{"compound": "Ba5As2", "space_group": "C2/c", "method": "MS1", "density of states N(E) averaged over approximately EF ± 0.4 eV [states/eV per atom]": 0.828}